First-principles data

Within LAK on r²SCAN geometries, a Zn atom (neighbours O at 1.93, 1.97, 2.01 and 2.10 Å; nearest metal Zn at 3.05 Å; 4.52 Å from the defect) at an O vacancy holding one H (charge 0; as H on metal; the missing O was bonded to 2 Ga and 1 Zn; nearest metals Ga at 1.9 Å, Zn at 2.5 Å, Ga at 2.9 Å, Ga at 3.0 Å and In at 3.6 Å) in amorphous-phase InGaZnO4 (remark: not checked against measurements; a learned potential made the glass; the isotropic part lacks core polarization; this form is never the stable one in HSE06) is found to have an isotropic ⁶⁷Zn hyperfine coupling of 11.8 MHz, a principal ⁶⁷Zn hyperfine value (smallest in size) of 10.8 MHz, a principal ⁶⁷Zn hyperfine value (middle in size) of 11.5 MHz and a principal ⁶⁷Zn hyperfine value (largest in size) of 13.1 MHz.
A Zn atom (neighbours O at 1.89, 1.91, 2.12 and 2.15 Å; H at 1.71 Å; nearest metal Ga at 2.85 Å; 1.71 Å from the defect) at interstitial H (charge 0; as H on metal; nearest metals Zn at 1.7 Å, Zn at 1.7 Å, Ga at 2.5 Å, Zn at 2.9 Å and In at 3.4 Å) in amorphous In-Ga-Zn oxide (In:Ga:Zn = 1:3:6) was studied in LAK on r²SCAN geometries (remark: a learned potential made the glass; the structure isn't a minimum in HSE06; the isotropic part lacks core polarization; this form is never the stable one in HSE06), where its isotropic ⁶⁷Zn hyperfine coupling equals -54.9 MHz, its principal ⁶⁷Zn hyperfine value (smallest in size) equals -34.4 MHz, its principal ⁶⁷Zn hyperfine value (middle in size) equals -57.4 MHz and its principal ⁶⁷Zn hyperfine value (largest in size) equals -72.8 MHz.